Simulation summary

HSE run on Mg2Sc6O (Fm-3m), -1.2% biaxial strain in the (001) plane finished: DOS near EF (about ±0.2 eV) = 0.699 states/eV per atom, E(ε) − E(0) = 2.061 meV atom⁻¹, mean in-plane stress (negative in compression) = -1.375 GPa
r²SCAN run on CaTiSe3 (Pm-3m) finished: DOS near EF (about ±0.2 eV) = 0.341 states/eV per atom
GGA-PBEsol run on Zr3NiO (Cmcm), -3% biaxial strain in the (001) plane finished: DOS near EF (about ±0.2 eV) = 0.622 states/eV per atom, E(ε) − E(0) = 29.93 meV atom⁻¹, mean in-plane stress (negative in compression) = -10.47 GPa
HSE run on UAuCu4 (F-43m), +2.4% uniaxial strain along [001], other dimensions held (remark: not the ground state) finished: DOS near EF (about ±0.2 eV) = 0.510 states/eV per atom, spin polarisation of the electronic states near the Fermi level = 8.87 %, largest single-site spin moment (m_max) = 1.940 μ_B
GGA-PBEsol run on La4Tl2O (I4/mmm) finished: DOS near EF (about ±0.2 eV) = 0.829 states/eV per atom, Voigt–Reuss–Hill shear modulus = 20.22 GPa, VRH-averaged elastic modulus E = 54.42 GPa, stiffness matrix element C11 = 111.6 GPa, stiffness matrix element C12 = 39.96 GPa, stiffness matrix element C13 = 42.67 GPa
HISS run on dizirconium silicide (I4/mcm) finished: DOS near EF (about ±0.2 eV) = 0.363 states/eV per atom
LDA run on WRu5Al4 (P4/mmm) finished: DOS near EF (about ±0.2 eV) = 0.742 states/eV per atom
LDA run on Ta2NbB4 (Immm) finished: DOS near EF (about ±0.2 eV) = 0.274 states/eV per atom
LDA run on NbPt2Se3Te3 (P3m1) finished: DOS near EF (about ±0.2 eV) = 0.486 states/eV per atom
LDA run on Mn2FeGa (P4/mmm) finished: DOS near EF (about ±0.2 eV) = 0.842 states/eV per atom, average vF = 2.533 10⁵ m/s, spin polarisation of the electronic states near the Fermi level = 12.19 %, largest single-site spin moment (m_max) = 1.759 μ_B, magnetocrystalline anisotropy energy (positive for an easy axis) = 0.074 meV atom⁻¹, magnetocrystalline anisotropy energy density (positive for an easy axis) = 1.029 MJ/m³
LDA run on TaNbPd (P4/nmm), -1.5% biaxial strain in the (001) plane finished: DOS near EF (about ±0.2 eV) = 0.734 states/eV per atom
OFR2 run on La4O3 (I4/mmm) finished: DOS near EF (about ±0.2 eV) = 0.693 states/eV per atom
r2SCAN-L run on BaRu2SbP (I4mm), on the lattice of BaRu2AsP finished: DOS near EF (about ±0.2 eV) = 0.404 states/eV per atom
r2SCAN+rVV10 run on TaIr5 (C2/m), on the lattice of TaPt5 finished: DOS near EF (about ±0.2 eV) = 0.862 states/eV per atom
TASK run on CrW3C2N2 (P3m1) finished: DOS near EF (about ±0.2 eV) = 0.319 states/eV per atom
GGA-PBEsol run on Au3Pd (I4/mmm) finished: DOS near EF (about ±0.2 eV) = 0.328 states/eV per atom, average vF = 9.175 10⁵ m/s, Voigt–Reuss–Hill shear modulus = 32.03 GPa, VRH-averaged elastic modulus E = 90.78 GPa, stiffness matrix element C11 = 210.0 GPa, stiffness matrix element C12 = 155.7 GPa
SCAN+rVV10 run on Y2AuCu (Fm-3m) finished: DOS near EF (about ±0.2 eV) = 0.511 states/eV per atom, average vF = 5.110 10⁵ m/s
GGA-PBEsol run on CrCo8 (I4/mmm), +2.4% uniaxial strain along [100], other dimensions held (remark: doubtful) finished: DOS near EF (about ±0.2 eV) = 1.257 states/eV per atom, spin polarisation of the electronic states near the Fermi level = -60.10 %, largest single-site spin moment (m_max) = 1.713 μ_B, E(ε) − E(0) = 7.228 meV atom⁻¹, uniaxial stress (tension positive) = 9.297 GPa
GGA-PBEsol run on CoCr2Se4 (C2/m), +3% biaxial strain in the (001) plane finished: DOS near EF (about ±0.2 eV) = 0.417 states/eV per atom, spin polarisation of the electronic states near the Fermi level = 66.27 %, largest single-site spin moment (m_max) = 2.860 μ_B, E(ε) − E(0) = 13.01 meV atom⁻¹, mean in-plane stress (negative in compression) = 3.968 GPa
GGA-PBEsol run on orthorhombic TaNi3 finished: DOS near EF (about ±0.2 eV) = 0.614 states/eV per atom
GGA-PBEsol run on La4Al2O (I4/mmm) finished: DOS near EF (about ±0.2 eV) = 0.960 states/eV per atom, Voigt–Reuss–Hill shear modulus = 13.33 GPa, VRH-averaged elastic modulus E = 37.07 GPa, stiffness matrix element C11 = 113.0 GPa, stiffness matrix element C12 = 33.88 GPa, stiffness matrix element C13 = 38.46 GPa
LDA run on CoAu3 (I4/mmm) (remark: not the ground state) finished: DOS near EF (about ±0.2 eV) = 1.418 states/eV per atom, average vF = 2.174 10⁵ m/s, spin polarisation of the electronic states near the Fermi level = -78.45 %, Voigt–Reuss–Hill shear modulus = 33.02 GPa, VRH-averaged elastic modulus E = 93.81 GPa, stiffness matrix element C11 = 214.3 GPa
PBEsol+SOC run on MgIn2S3 (P-3m1) finished: DOS near EF (about ±0.2 eV) = 0.373 states/eV per atom
r²SCAN run on IrNi7 (Fm-3m), +3% uniaxial strain along [001] finished: DOS near EF (about ±0.2 eV) = 1.254 states/eV per atom, spin polarisation of the electronic states near the Fermi level = -69.58 %, largest single-site spin moment (m_max) = 0.885 μ_B